First-principles data

With PBE0-D3(BJ)/SMD//B3LYP-D4 with no outer waters, we obtain for the aqueous conversion of [Ce(H3SiO4)(H2O)7]³⁺ (square antiprismatic, singlet, ligand bound by 1 O, protonated at O ×3) to [Ce(H3SiO4)(H2O)8]³⁺ (tricapped trigonal prismatic, singlet, ligand bound by 1 O, protonated at O ×3) (balanced by liquid water; ligand, in any protonation state: silicate) (remark: not checked against measurements) a change in standard Gibbs free energy at 25 °C of 13.0 kJ mol⁻¹.